DFT results

- Ga6S2OSe6 [Imm2]: GW (G0W0 from r2SCAN) computed E_g (direct) 3.092 eV
- rhombohedral ordered Cd0.8Hg0.2S [R-3m, no. 166]: r2SCAN (remark: doubtful: the gap is so narrow that the bands may be crossed or inverted) computed E_g (direct) 0.297 eV
- Na2ZnSiTe4 [I-4], at 2 GPa: DD-RSH-CAM computed E_g (direct) 2.481 eV
- Sn2Pb3Se3Te2 [R-3m]: HSE06 computed E_g (direct) 0.478 eV
- trigonal Pt2SnS4Se2 [P3m1, no. 156], (0001) plane strained biaxially by +1.5%, remaining dimensions unchanged: rev-vdW-DF2 computed E_g (direct) 0.793 eV
- hexagonal GaB2As3 [P63mc, no. 186]: HSE06 computed E_g (direct) 0.929 eV
- monoclinic InGeS3 [C2/m, no. 12], at p = 1.5 GPa: mBJ computed E_g (direct) 1.551 eV
- tetragonal KLaF4 [P4/mmm, no. 123]: WC computed E_g (direct) 6.632 eV